First-principles data

Task: estimate the r2SCAN+rVV10 result for the reaction C4H9S* + H2 → BuSH + H* at a full inhibitor layer of butanethiol (bound by BuSH + OH* → C4H9S* + H2O; 2.7 per nm²) on amorphous TiO2 with 4.1×10¹⁴ OH/cm² (1.46 nm² cell) (remark: one patch of a glass that a learned potential made).
Answer: transition-state Bader charge of the reacting Ti atom 2.19 e and transition-state Bader charge of the reacting S atom -0.28 e

Task: estimate the r2SCAN+rVV10 result for the reaction Mo(MeCp)(CO)2(NO) → O* + C8H7MoNO2* (Mo(MeCp)(CO)2(NO) = dicarbonyl(methylcyclopentadienyl)(nitrosyl)molybdenum) on clean C54-TiSi2(001) (1.57 nm² cell) (remark: other bonds change too; the slab has a lower form).
Answer: transition-state Bader charge of the reacting Ti atom 1.37 e, transition-state Bader charge of the reacting Si atom 0.27 e, transition-state Bader charge of the reacting N atom -1.23 e and transition-state Bader charge of the reacting O atom -1.13 e

Q: What does r2SCAN+rVV10 give for the reaction HfCp2Me2 → Hf(C5H5)Me2* + C5H5* (HfCp2Me2 = bis(cyclopentadienyl)dimethylhafnium) on clean TiN(100) surface (1.16 nm² cell)?
A: The transition-state Bader charge of the reacting Ti atom is 1.83 e and the transition-state Bader charge of the reacting Hf atom is 2.21 e.

Task: estimate the r2SCAN+rVV10 result for the etch step *Sr + *OH + HF(g) → *Sr-F + H2O(g) (HF turning OH into H2O, with its F going to Sr; once the site has reacted with 1 HF) on tetragonal SrTiO3(001) (clean, SrO-terminated) (1.21 nm² cell) (remark: the saddle covers only a later part of the step).
Answer: transition-state Bader charge of the reacting Ti atom 2.30 e, transition-state Bader charge of the reacting O atom -1.26 e, transition-state Bader charge of the reacting F atom -0.85 e and transition-state Bader charge of the reacting H atom 0.64 e